Simulation summary

Sr₃SeTe₂ (space group Immm, orthorhombic) by mBEEF -> direction-averaged hole mass mh (harmonic mean) 0.465 m0
YSc3Rh4Te4 (space group P-43m) by SCAN -> direction-averaged hole mass mh (harmonic mean) 0.167 m0
lead aluminum sulfide PbAl₂S₄ (space group P4/nbm, tetragonal) by r²SCAN -> direction-averaged hole mass mh (harmonic mean) 0.446 m0
wurtzite AlN (space group P63mc) by HSE06 -> direction-averaged hole mass mh (harmonic mean) 0.676 m0, median energy of optical excitations 10.54 eV
rubidium indium iodide RbIn₄I₅ (space group I4/m, tetragonal) by PBEsol -> direction-averaged hole mass mh (harmonic mean) 0.453 m0, polycrystalline shear modulus in the Voigt-Reuss-Hill approximation 6.05 GPa, Hill-averaged Young's modulus 16.17 GPa, C11 36.00 GPa, C12 9.74 GPa
CsKTeSe (space group P3m1, trigonal) by HSE06 -> direction-averaged hole mass mh (harmonic mean) 1.940 m0
Ag₄Cd₂SiGeS₈ (space group Pm, monoclinic) by PBEsol -> direction-averaged hole mass mh (harmonic mean) 0.568 m0, median energy of optical excitations 5.136 eV, energy of mixing ΔE_mix (reference states: Ag₂CdSiS₄ and Ag₂CdGeS₄, both in space group Pmn21) 0.488 meV/atom
KBiSe2 (space group R3m) by PBEsol+D3(BJ) -> direction-averaged hole mass mh (harmonic mean) 1.235 m0